First-principles data

Crystal & Symmetry & Method & Result \\
\hline
triclinic MgMnB$_2$O$_5$ & #2 & r²SCAN & volume 9.9 Å³/atom \\
Zr4GaC2 & Cmcm & r²SCAN & elongation of the equilibrium shape 1.01; flatness of the equilibrium shape 1.034; share of the equilibrium shape on its main form of face 44 %; mean surface energy of the equilibrium shape 1.94 J/m²; formation energy of a 5 nm particle -0.561 eV per atom; sphericity of the equilibrium shape 0.91 \\